DFT results

Compound & Case & Functional & Remark & Summed IR stretch intensity (after the step, E ⊥ surface) [km/mol] \\
\hline
α-cristobalite SiO2(101) with 4.9 single silanols per nm² & those unreacted O-H bonds that were held in place (3 per cell) around the step O-H* + HfI4 → O-HfI3* + HI, 1.6 nm² cell & finite-field PBEsol & not checked against measurements; the product may have lower forms; each bond is taken as a local mode & 32 \\